- Au5 Pd4 (C2/m): MS-PBEl DOS within ~0.2 eV of E_F 0.626 states/eV per atom
- Ni3 Pt3 Zn2 (Pmmm): DFT-PBEsol DOS within ~0.2 eV of E_F 0.952 states/eV per atom, spin polarization ratio near the Fermi energy -14.06 %, G_VRH 75.82 GPa, Hill-averaged Young's modulus 203.7 GPa, maximum local spin moment 0.489 Bohr magnetons, VRH Poisson's ratio 0.343
- Ba3 Ge2 Si2 (Immm), at 4.5 gigapascals: DFT-r2SCAN DOS within ~0.2 eV of E_F 0.471 states/eV per atom
- Ir4 Pt5 (I4/mmm): SOGGA11 DOS within ~0.2 eV of E_F 1.403 states/eV per atom
- Eu1 Rh2 (Fd-3m), ε_biax = -3.6% in the (001) plane, all other strains zero: PBEsol+U DOS within ~0.2 eV of E_F 1.288 states/eV per atom, spin polarization ratio near the Fermi energy 46.26 %, maximum local spin moment 6.682 Bohr magnetons
- LaPtAlGe (Cmcm), +1% uniaxial strain along [010]: DFT-PBEsol DOS within ~0.2 eV of E_F 0.626 states/eV per atom, E_strained − E_unstrained 0.558 meV/atom, stress along the uniaxial loading direction (positive for tension) 0.853 GPa
- In1 Sc1 Se2 (R3m): DFT-PBEsol DOS within ~0.2 eV of E_F 0.080 states/eV per atom
- Co2MnGa (P4/mmm), started as P4/mmm (form 2): DFT-r2SCAN DOS within ~0.2 eV of E_F 0.776 states/eV per atom, Fermi-surface average of v_F 2.377 10⁵ m/s, spin polarization ratio near the Fermi energy -6.88 %, G_VRH 92.54 GPa, Hill-averaged Young's modulus 236.8 GPa, stiffness matrix element C11 336.2 GPa
- Ca1 Sr4 Zn1 (P4/mmm), -3.6% biaxial strain parallel to (001): DFT-r2SCAN DOS within ~0.2 eV of E_F 1.132 states/eV per atom, E_strained − E_unstrained 11.03 meV/atom, mean in-plane normal stress in the tension-positive convention -1.178 GPa
- Cu, +3% uniaxial deformation along [001], cell otherwise fixed: DFT (LDA) DOS within ~0.2 eV of E_F 0.292 states/eV per atom, Fermi-surface average of v_F 11.09 10⁵ m/s, E_strained − E_unstrained 6.325 meV/atom, stress along the uniaxial loading direction (positive for tension) 6.323 GPa
- Ba1 Ni1 O5 Pd1 Y1 (P4mm): DFT-r2SCAN DOS within ~0.2 eV of E_F 0.284 states/eV per atom
- C2 Ge3 Si3 (Pm), +1% biaxial strain parallel to (001): DFT-r2SCAN DOS within ~0.2 eV of E_F 0.125 states/eV per atom, E_strained − E_unstrained 2.231 meV/atom, mean in-plane normal stress in the tension-positive convention 2.280 GPa
- Co2 Ir1 Mo4 Rh1 (P4/mmm): DFT-r2SCAN DOS within ~0.2 eV of E_F 0.533 states/eV per atom, G_VRH 146.4 GPa, Hill-averaged Young's modulus 376.1 GPa, stiffness matrix element C11 398.6 GPa, stiffness matrix element C12 265.7 GPa, stiffness matrix element C13 202.8 GPa
- Al5 Co2 Ni2 Pt1 (C2/m), at the lattice parameters of Ir2Co2PtAl5: DFT-PBEsol DOS within ~0.2 eV of E_F 0.564 states/eV per atom, spin polarization ratio near the Fermi energy -0.02 %, maximum local spin moment 0.312 Bohr magnetons
- Ni3CuO (Pm-3m): DFT-PBEsol DOS within ~0.2 eV of E_F 0.878 states/eV per atom, G_VRH 54.07 GPa, Hill-averaged Young's modulus 148.9 GPa, stiffness matrix element C11 337.0 GPa, stiffness matrix element C12 133.5 GPa, stiffness matrix element C44 34.40 GPa
- Mo6 Pb1 Sn1 (P4/mmm): DFT-PBEsol DOS within ~0.2 eV of E_F 1.079 states/eV per atom, stiffness matrix element C11 331.5 GPa, stiffness matrix element C12 130.3 GPa, stiffness matrix element C13 202.2 GPa, stiffness matrix element C33 265.2 GPa, stiffness matrix element C44 104.7 GPa
- Cr1 Fe1 V2 (Fm-3m), under +3% shear between [110] and [001]: WC DOS within ~0.2 eV of E_F 0.490 states/eV per atom, Fermi-surface average of v_F 2.762 10⁵ m/s
- IrPtAg3Al5 (P4mm), on the lattice of IrPtNi3Al5: BEEF-vdW DOS within ~0.2 eV of E_F 0.301 states/eV per atom
- Fe3 Ir1 (P6_3/mmc), +3% biaxial strain parallel to (0001): vdW-DF-cx DOS within ~0.2 eV of E_F 1.312 states/eV per atom
- Al4 Co1 Pd3 Sr2 (P-4m2), at the lattice parameters of Sr2CoPd3Ga4: DFT (LDA) DOS within ~0.2 eV of E_F 0.623 states/eV per atom, maximum local spin moment 0.000 Bohr magnetons
- Co2 Ta3 V1 (Fmm2), +1.5% uniaxial deformation along [001], cell otherwise fixed: optPBE-vdW DOS within ~0.2 eV of E_F 0.980 states/eV per atom, E_strained − E_unstrained 3.202 meV/atom, stress along the uniaxial loading direction (positive for tension) 4.542 GPa
- Mg4ZnGa (P4/mmm), -1.5% uniaxial strain along [100]: DFT-r2SCAN DOS within ~0.2 eV of E_F 0.343 states/eV per atom, E_strained − E_unstrained 0.974 meV/atom, stress along the uniaxial loading direction (positive for tension) -0.573 GPa
- Co1 Cu1 Ir1 W1 (F-43m): DFT-r2SCAN DOS within ~0.2 eV of E_F 0.559 states/eV per atom, Fermi-surface average of v_F 3.108 10⁵ m/s, spin polarization ratio near the Fermi energy 63.99 %, maximum local spin moment 1.404 Bohr magnetons
- C1 Hf1 N2 Ta3 (Imm2): DFT-r2SCAN DOS within ~0.2 eV of E_F 0.383 states/eV per atom
- Al1 Pd4 U1 (F-43m): HISS (remark: doubtful: a missing or small moment may come from starting with too little spin, or none) DOS within ~0.2 eV of E_F 0.513 states/eV per atom
- Ni4 Rh1 (I4/mmm), ε_biax = +2% in the (001) plane, all other strains zero: DFT-PBEsol DOS within ~0.2 eV of E_F 1.676 states/eV per atom, spin polarization ratio near the Fermi energy -56.57 %, maximum local spin moment 0.688 Bohr magnetons, m_L (most magnetic element) 0.057 Bohr magnetons, E_strained − E_unstrained 13.00 meV/atom, mean in-plane normal stress in the tension-positive convention 9.216 GPa
- Hf1 Sb1 Y1 (P4/nmm): DFT-r2SCAN DOS within ~0.2 eV of E_F 0.737 states/eV per atom, G_VRH 46.72 GPa, Hill-averaged Young's modulus 119.8 GPa, stiffness matrix element C11 129.9 GPa, stiffness matrix element C12 80.92 GPa, stiffness matrix element C13 59.27 GPa
- As2 Li1 Pd1 Sr2 (P-6m2), uniaxial strain ε = +1% along [010]: DFT (LDA) DOS within ~0.2 eV of E_F 0.571 states/eV per atom
- CsCl-type RuAl: HISS DOS within ~0.2 eV of E_F 0.550 states/eV per atom, Fermi-surface average of v_F 7.211 10⁵ m/s
- Rh1 Ru1 Zr6 (I4/mmm): OFR2 DOS within ~0.2 eV of E_F 1.013 states/eV per atom
- Sn4C3O (Cmmm): DFT-r2SCAN DOS within ~0.2 eV of E_F 0.189 states/eV per atom
- Fe3SnGe (R-3m), spins 120° order: DFT-PBEsol DOS within ~0.2 eV of E_F 1.342 states/eV per atom, maximum local spin moment 1.540 Bohr magnetons, ΔE vs. the FM-start solution 223.2 meV per Fe atom